First-principles data

Calculations on a substitutional sulfur impurity at the phosphorus site adjacent to a substitutional oxygen impurity at the phosphorus site in zinc-blende InP (No. 216) (charge +1, spin 1/2, about Cs symmetry, nucleus: In with 1 O at 2.31 Å and 3 P at 2.56 to 2.58 Å, 3.73 Å from the atom with the most spin) with r²SCAN on HSE06 geometries (remark: this charge is never the stable one; the isotropic part lacks core polarization; in a test radical the isotropic part was over 25% off the all-electron value) yield an isotropic part of the ¹¹⁵In hyperfine interaction of 437 MHz and an axial component of the ¹¹⁵In hyperfine tensor, (A∥ − a_iso)/2 of 21.3 MHz.
With PBEsol on HSE06 geometries, we obtain for a substitutional phosphorus impurity at the oxygen site in c-In2O3 (charge +2, spin 1/2, about C1 symmetry, nucleus: In with 6 O at 2.10 to 2.26 Å, 3.26 Å from the atom with the most spin) (remark: this charge is never the stable one; the isotropic part lacks core polarization) an isotropic part of the ¹¹⁵In hyperfine interaction of 58.5 MHz and an axial component of the ¹¹⁵In hyperfine tensor, (A∥ − a_iso)/2 of 3.94 MHz.